Simulation summary

formula & case & functional & remark & log10 of the uptake rate on Cu(111) over that on SiOCH (150 °C) & log10 of the uptake rate on Cu(111) over that on SiOCH (250 °C) & log10 of the uptake rate on Cu(111) over that on SiOCH (350 °C) \\
\hline
bare Cu(111) versus methylated amorphous SiO$_2$ (a model of SiOCH), with 2.8 Si-CH$_3$ and 1.4 OH per nm² & initial uptake of tris(tert-butoxy)(hydroxy)silane with no inhibitor, precursor pressure of 10 Pa & transition-state theory on r2SCAN+rVV10 (no better than guessing on published processes) & this method missed its lab check on sticking probabilities; first steps on ideal surfaces, not a film's selectivity; one patch of a glass that a learned potential made; the slab may have a lower form; this approach missed its lab check on selectivity & 9.9 & 9.1 & 8.2 \\